DFT results

formula & space group & functional & result \\
\hline
NiMo2O6 & Pbcn & HSE06 & maximum local magnetic moment 1.69 Bohr magnetons; μ_0M_s 0.00 T \\
Li4SrLa3V6O18 & P4/mmm & r2SCAN & volume 11.0 Å3/atom \\
LiCr2AlSi2 & P4mm & r2SCAN & K_0 79 GPa \\
AlVSiBO6 & P21/c & r²SCAN+U & magnetic moment per atom 0.00 μB/atom \\